First-principles data

When PdAuAgIn (I-4m2, No. 119) is calculated with hybrid DFT (HSE06), the bulk modulus K is 121 GPa.
When Cu5Al4 (I4/mmm, No. 139) is calculated with PET-MAD-S 1.6 (machine-learned potential), the bulk modulus K is 111 GPa.
We ran DFT (PBEsol) on VNbCSn (P-6m2, No. 187) and found that its bulk modulus K is 172 GPa.
We ran MACE-MPA-0 (machine-learned potential) on Ru2PtNiAl4 (P4mm, No. 99) and found that its bulk modulus K is 190 GPa.
When Cs4BeAsP (R3m, No. 160) is calculated with DFT (PBEsol), the bulk modulus K is 15 GPa.
We ran MACE-MPA-0 (machine-learned potential) on ScIn3Al3N7 (Cm) and found that its bulk modulus K is 136 GPa.
When MgNi3PdAg4 (Imm2, No. 44) is calculated with SevenNet-l3i5 (machine-learned potential), the bulk modulus K is 120 GPa.
We ran hybrid DFT (HSE06) on Y6AsPSb4 (Cmmm, No. 65) and found that its bulk modulus K is 69 GPa.
We ran MACE-MPA-0 (machine-learned potential) on Co3Pt3Ni (R3m, No. 160) and found that its bulk modulus K is 227 GPa.
We ran DFT-LDA on Ti3Ru (Immm, No. 71) and found that its bulk modulus K is 168 GPa.
We ran PET-OMat-S (machine-learned potential) on Zr5NbC6 (C2/m) and found that its bulk modulus K is 231 GPa.
We ran PET-MAD-S 1.6 (machine-learned potential) on InAl2Ga2P3As2 (Cm) and found that its bulk modulus K is 70 GPa.